DFT results

With r²SCAN+rVV10, we obtain for a neutral Cd atom on Ga's site in clean GaAs(001) β2(2×4) (2.55 nm² cell) (remark: this method missed its lab check; a carrier lies partly on the slab's underside; may include the trapping of the dopant's carrier) a segregation energy from the sixth atomic layer to the second atomic layer (a fourfold site) (negative if favourable) of -0.10 eV, a segregation energy from the sixth atomic layer to the second atomic layer (a threefold site) (negative if favourable) of -0.46 eV and a segregation energy from the sixth atomic layer to the fourth atomic layer (negative if favourable) of -0.34 eV. With rev-vdW-DF2//r²SCAN+rVV10, we obtain for a neutral B atom on Ga's site in clean GaAs(001)-β2(2×4) (2.55 nm² cell) (remark: r2SCAN+rVV10 missed its lab check) a segregation energy from the sixth atomic layer to the second atomic layer (a fourfold site) (negative if favourable) of 0.19 eV, a segregation energy from the sixth atomic layer to the second atomic layer (a threefold site) (negative if favourable) of -0.01 eV and a segregation energy from the sixth atomic layer to the fourth atomic layer (negative if favourable) of -0.09 eV.